DFT results

Compound & Space group & System & Method & Result \\
\hline
CuBe4Al & P63mc & - & r2SCAN & shear modulus 122 GPa; tensile modulus 279 GPa \\
TlC$_{4}$Br & Immm & - & r2SCAN+rVV10 & shear modulus 44 GPa; tensile modulus 110 GPa \\
Al$_{2}$ZnRh$_{3}$ & P$\bar{3}$m1 & - & r2SCAN & shear modulus 112 GPa; tensile modulus 284 GPa \\
ReWScBa$_{4}$O$_{12}$ & R3m & - & r2SCAN & shear modulus 62 GPa; tensile modulus 157 GPa \\
FeHfH$_{3}$ & Cmcm & - & r2SCAN & shear modulus 94 GPa; tensile modulus 236 GPa \\
Tl2Hg2CdTe4 & Cc & - & r2SCAN+rVV10 & shear modulus 12 GPa; tensile modulus 32 GPa \\
HfRu$_{2}$Si & I4/mmm & NM calculation & PBE & shear modulus 106 GPa; tensile modulus 275 GPa \\
Re$_{2}$Mo$_{2}$W$_{3}$C$_{7}$ & C2 & - & PBE & shear modulus 283 GPa; tensile modulus 682 GPa \\
HfB & R$\bar{3}$m & - & PBE & shear modulus 112 GPa; tensile modulus 276 GPa \\
TbAuIn & P63mc & - & r2SCAN & shear modulus 32 GPa; tensile modulus 85 GPa \\
PbB$_{6}$O$_{4}$N$_{4}$ & C2 & - & r2SCAN & shear modulus 41.4 GPa \\
Mg2Ti3N5 & P-1 & - & r2SCAN & shear modulus 184 GPa; tensile modulus 437 GPa \\
L12 Pt$_{3}$Hf & Pm$\bar{3}$m & - & PBE & shear modulus 110.5 GPa; tensile modulus 286 GPa \\
ThAsTe & I4/mmm & - & r2SCAN+rVV10 & shear modulus 44 GPa; tensile modulus 113 GPa \\
GdU4N5 & P21/m & - & r2SCAN & shear modulus 94 GPa; tensile modulus 239 GPa \\
Heusler GaCu$_{2}$Sc & - & - & PBE & shear modulus 38.2 GPa; tensile modulus 102 GPa \\